According to PBE0-D3(BJ), the gas-phase reaction ZnMe(OiPr) → ZnMe + OiPr has a Zn-L bond length in the reactant (L = leaving ligand, bound through O) of 1.770 Å, a Σ(Wiberg-Mayer bond orders) to the leaving ligand of 0.41, a relaxed bond stiffness (inverse compliance) of the bond being cleaved of 332 N/m, a Bader fragment charge of the leaving ligand before dissociation of -0.64 e and a vertical bond dissociation energy, electronic energy only of 372 kJ mol⁻¹.
At the PBE0-D3(BJ) level, the gas-phase reaction Zn(NMe2)(OiPr) → Zn(NMe2) + OiPr shows a Zn-L bond length in the reactant (L = leaving ligand, bound through O) of 1.762 Å, a Σ(Wiberg-Mayer bond orders) to the leaving ligand of 0.46, a relaxed bond stiffness (inverse compliance) of the bond being cleaved of 350 N/m, a Bader fragment charge of the leaving ligand before dissociation of -0.62 e and a vertical bond dissociation energy, electronic energy only of 366 kJ mol⁻¹.
At the PBE0-D3(BJ) level, the gas-phase reaction ZnCl(OtBu) → ZnCl + OtBu shows a Zn-L bond length in the reactant (L = leaving ligand, bound through O) of 1.757 Å, a Σ(Wiberg-Mayer bond orders) to the leaving ligand of 0.48, a relaxed bond stiffness (inverse compliance) of the bond being cleaved of 356 N/m, a Bader fragment charge of the leaving ligand before dissociation of -0.59 e and a vertical bond dissociation energy, electronic energy only of 349 kJ mol⁻¹.
At the PBE0-D3(BJ) level, the gas-phase reaction ZnMe(OH) → ZnMe + OH shows a Zn-L bond length in the reactant (L = leaving ligand, bound through O) of 1.769 Å, a Σ(Wiberg-Mayer bond orders) to the leaving ligand of 0.43, a relaxed bond stiffness (inverse compliance) of the bond being cleaved of 351 N/m, a Bader fragment charge of the leaving ligand before dissociation of -0.65 e and a vertical bond dissociation energy, electronic energy only of 428 kJ mol⁻¹.
At the PBE0-D3(BJ) level, the gas-phase reaction ZnMe2(thf) → ZnMe2 + THF (thf: tetrahydrofuran) shows a Zn-L bond length in the reactant (L = leaving ligand, bound through O) of 2.422 Å, a Σ(Wiberg-Mayer bond orders) to the leaving ligand of 0.05, a relaxed bond stiffness (inverse compliance) of the bond being cleaved of 14 N/m, a Bader fragment charge of the leaving ligand before dissociation of 0.02 e and a vertical bond dissociation energy, electronic energy only of 37 kJ mol⁻¹.
According to PBE0-D3(BJ), the gas-phase reaction Zn(NMe2)(OH) → Zn(NMe2) + OH has a Zn-L bond length in the reactant (L = leaving ligand, bound through O) of 1.759 Å, a Σ(Wiberg-Mayer bond orders) to the leaving ligand of 0.49, a relaxed bond stiffness (inverse compliance) of the bond being cleaved of 369 N/m, a Bader fragment charge of the leaving ligand before dissociation of -0.62 e and a vertical bond dissociation energy, electronic energy only of 419 kJ mol⁻¹.